Task: estimate the G0W0 from r²SCAN, before the exciton result for Al$_{2}$(SeO$_{3}$)$_{3}$ [#176].
Answer: computed fundamental gap from G0W0 without electron–hole interaction 7.71 eV

Q: What does G0W0 from r²SCAN, before the exciton give for SnGeO$_{3}$ [#148]?
A: The computed fundamental gap from G0W0 without electron–hole interaction is 3.85 eV.

Task: estimate the G0W0 from r²SCAN, before the exciton result for tetragonal YOCl [P4/nmm].
Answer: computed fundamental gap from G0W0 without electron–hole interaction 7.29 eV